{"compound": "LaMg8Zn4", "space_group": "I4/mmm", "method": "DFT (r2SCAN)", "modulus of rigidity [GPa]": 39.9, "elastic modulus (E) [GPa]": 95.2, "Poisson's ratio ν": 0.19, "mass per unit volume [g/cm3]": 3.74, "B [GPa]": 51.3, "elastic anisotropy (universal index)": 0.10}